DFT results

Compound	Space group	Functional	net magnetic moment μ [μ_B/atom]
rhombohedral GeNiO₃	R32, #155	LDA	0.40